compound	space group	case	functional	remark	result	experimental value
As<sub>2</sub>O<sub>3</sub>	P1, triclinic	-	r2SCAN meta-GGA	-	E<sub>f</sub> -1.26 eV/atom	As2O3 (phase not stated): formation enthalpy = -157 kcal/mol (298 K)
LaPd<sub>3</sub>Se<sub>4</sub>	Pm-3n, cubic	-	r2SCAN meta-GGA	-	shear modulus 28 GPa; E-modulus 75 GPa	-
PbO<sub>2</sub>	P-1, triclinic	-	r2SCAN meta-GGA	-	weighted surface energy of the Wulff shape 0.45 J/m²; Wulff area ratio A<sub>hkl</sub>/A<sub>total</sub> for the dominant form 54 %; degree of flatness of the equilibrium particle shape 2.18; elongation of the equilibrium crystal habit 1.6; Wulff crystal sphericity 0.75; energy of formation of a 5 nm nanocrystal -0.822 eV/atom	-
NaAgSiS3	C2221	-	HSE06 hybrid DFT	-	calculated bandgap 3.17 eV	-
La<sub>4</sub>Be<sub>61</sub>Si<sub>6</sub>	P321, trigonal	species: O2	r2SCAN meta-GGA	-	energy liberated on incorporation of O<sub>2</sub> 11.91 eV per molecule; first-step O<sub>2</sub> uptake by mass 74.1 %	-
Cs<sub>2</sub>Zr<sub>7</sub>Ta<sub>2</sub>C<sub>6</sub>Bi<sub>4</sub>	R-3, rhombohedral	-	r2SCAN meta-GGA	the magnetic order is undecided	maximum local magnetic moment 0.04 μB; saturation magnetisation μ_0M_s 0.02 T; abs((N_↑ − N_↓)/(N_↑ + N_↓)) at E<sub>F</sub> 3 %	-
VO(NO<sub>3</sub>)<sub>3</sub>(120) surface	P2<sub>1</sub>/c, monoclinic	-	r²SCAN+rVV10	-	surface energy per unit area 0.12 J/m²	-
CsRbIn<sub>2</sub>Te<sub>4</sub>	P4/nbm, tetragonal	-	the study of doping limits (r²SCAN+rVV10, against HSE06's band edges)	-	p-type Fermi level limit above E<sub>v</sub> -0.42 eV; depth of the n-type pinning level below the bottom of the conduction band -0.29 eV	-
ScInO<sub>3</sub>	Ibca, orthorhombic	-	the study of doping limits (r²SCAN, against HSE06's band edges)	-	p-type Fermi level limit above E<sub>v</sub> 0.89 eV; depth of the n-type pinning level below the bottom of the conduction band -0.20 eV	-
Be8Se3S5	P3m1	(10-10) surface	r2SCAN meta-GGA	-	surface energy per unit area 0.54 J/m²	-
Lu<sub>2</sub>HfCO<sub>2</sub>	P6<sub>3</sub>/mmc, hexagonal	-	r2SCAN meta-GGA	-	calculated bandgap 0.00 eV	-
K<sub>2</sub>C<sub>2</sub>O<sub>4</sub>·H<sub>2</sub>O(001) surface	C2/c, monoclinic	-	r2SCAN meta-GGA	-	surface energy per unit area 0.26 J/m²	-
Cs<sub>2</sub>Ge<sub>2</sub>Se<sub>5</sub>	P-43m, cubic	-	HSE06 with spin-orbit coupling	-	offset of the smallest direct gap above the band gap from the HSE06 hybrid functional with spin-orbit interaction 0.00 eV	-
CdCO<sub>3</sub>·H<sub>2</sub>O	C2/c, monoclinic	-	r²SCAN+rVV10	-	total magnetic moment per atom 0.00 Bohr magnetons per atom	-
AgBe2AlS4	I-4	-	r2SCAN meta-GGA	-	total magnetic moment per atom 0.00 Bohr magnetons per atom	-
NaCa3GaSb2Te2	P21/c	-	r2SCAN meta-GGA	-	D<sub>calc</sub> 4.31 g/cm3; decomposition energy (negative if stable) 37 meV/atom; cohesive energy per atom 3.40 eV/atom	-